| formula | space group | functional | modulus of rigidity [GPa] | Young's modulus of elasticity [GPa] | Poisson's coefficient ν | mass per unit volume [g/cm^3] | inverse volume compressibility [GPa] | universal anisotropy index A^U | lab value |
|---|---|---|---|---|---|---|---|---|---|
| VWPd₄ | P4/mmm | r²SCAN | 84.1 | 221 | 0.31 | 12.3 | 198 | 0.93 | - |
| Lu₇YO₁₂ | I2₁2₁2₁ | r²SCAN | 73.5 | 191 | 0.30 | 8.92 | 161 | 0.09 | - |
| MgCoP | Pnma | r²SCAN | 82.2 | 204 | 0.24 | 4.87 | 132 | 0.18 | - |
| Ba3FeO5 | Pnma | r2SCAN+U | 29.2 | 76.3 | 0.31 | 5.76 | 65.2 | 0.18 | - |
| Sc₃HfP₄ | Cmmm | r²SCAN | 80.4 | 195 | 0.21 | 4.91 | 114 | 0.35 | - |
| BiTeO₄ | Cc | r²SCAN | 39.9 | 103 | 0.29 | 7.90 | 78.1 | 0.60 | - |
| Y₂ZrRh₂ | Immm | r²SCAN | 21.5 | 60.2 | 0.40 | 7.12 | 98.0 | 5.8 | - |
| ScIn3S6 | R3 | r²SCAN | 29.6 | 79.5 | 0.34 | 4.38 | 84.1 | 0.15 | - |
| zinc monoselenide (ZnSe) | R3m | r²SCAN | 29.9 | 77.9 | 0.30 | 5.27 | 65.1 | 0.24 | ZnSe (F-43m): shear modulus 29 GPa (polycrystal, 298 K), Young's modulus 70.9 GPa, Poisson's ratio 0.28 (polycrystal, CVD); ZnSe (cubic, F-43m): density 5.262 g/cm³ (single crystal, 298 K); ZnSe (zincblende, F-43m): bulk modulus 62 GPa (ultrasonic) |
| Hf₂NbPt | P4/mmm | r²SCAN | 51.1 | 139 | 0.36 | 14.2 | 163 | 2.0 | - |
| NiGa4Al | I4/mcm | r²SCAN | 59.0 | 147 | 0.25 | 6.49 | 96.8 | 0.15 | - |
| Th₂N₂Se | P-3m1 | r²SCAN | 63.3 | 162 | 0.28 | 9.32 | 122 | 0.17 | density 9.43 g/cm³ (Ce2O2S type, X-ray density, X-ray diffraction) |
| HfNbNi₆ | P-6m2 | r²SCAN | 89.3 | 236 | 0.32 | 10.5 | 216 | 0.36 | - |
| C₁₂H₁₈Cd₃N₁₂O₂S₄ | P-1 | r2SCAN+rVV10 | 8.3 | 20.8 | 0.25 | 2.41 | 12.3 | 6.7 | - |
| SrBiCr₂O₆ | P1 | r2SCAN+U | 86.6 | 216 | 0.25 | 7.10 | 141 | 0.15 | - |
| BaLaIn₆ | Pmm2 | r²SCAN | 17.3 | 45.8 | 0.32 | 6.82 | 42.4 | 0.39 | - |
| Eu5Ru2O12 | C2/m | r²SCAN | 61.0 | 160 | 0.32 | 7.30 | 145 | 0.22 | - |
| Bi₄MgO₈ | P1 | r²SCAN | 29.5 | 77.5 | 0.31 | 8.10 | 61.2 | 4.1 | - |
| K₃Eu(PO₄)₂ | P2₁/m | r²SCAN | 31.1 | 78.9 | 0.27 | 3.84 | 55.3 | 0.40 | - |
| La₃BeCrS₇ | P6₃ | r²SCAN | 32.5 | 82.4 | 0.27 | 4.34 | 58.8 | 0.16 | - |
| Sr₂HfO₄ | P4₂/ncm | r²SCAN | 63.9 | 165 | 0.29 | 6.51 | 129 | 0.34 | - |
| Mo5As4 | I4/m | r²SCAN | 90.5 | 229 | 0.26 | 8.49 | 161 | 0.57 | - |
| Ti₆IrTe₂ | P-62m | r²SCAN | 60.0 | 157 | 0.31 | 7.56 | 134 | 0.12 | - |
| NiGeP | Pmn2₁ | r²SCAN | 87.9 | 216 | 0.23 | 6.23 | 128 | 1.4 | - |
| Na₂Cu(CO₃)₂·3H₂O | P2₁/c | r2SCAN+rVV10 | 13.9 | 37.1 | 0.34 | 2.41 | 37.6 | 0.90 | density 2.31 g/cm³ (chalconatronite, calculated from X-ray cell) |
| Sr2Al(CO3)F5 | P21/c | r²SCAN | 31.5 | 81.7 | 0.30 | 3.85 | 64.9 | 1.4 | density 3.86 g/cm³ (stenonite, monoclinic) |
| disodium disilicate (Na₂Si₂O₅) | P2₁/c | r²SCAN | 36.5 | 87.9 | 0.20 | 2.60 | 48.8 | 0.45 | density 2.57 g/cm³ (low-temperature form); Na2Si2O5 (amorphous): shear modulus 22.9 GPa, Young's modulus 60.3 GPa |
| Sc₂Au₃ | I4/mmm | r²SCAN | 43.7 | 117 | 0.34 | 12 | 122 | 1.1 | - |
| KAu(IO₃)₄ | C2 | r²SCAN | 14.7 | 35.9 | 0.22 | 5.31 | 20.8 | 1.2 | - |
| Ca₈NiN₂ | C2/m | r²SCAN | 15.8 | 41.0 | 0.30 | 2.26 | 33.5 | 1.3 | - |
| HfTaFe2 | P4/mmm | r²SCAN | 77.3 | 203 | 0.32 | 13.1 | 185 | 0.34 | - |
| Ba₂Pt₆GaP | R-3m | r²SCAN | 30.7 | 84.9 | 0.38 | 12.2 | 121 | 0.50 | - |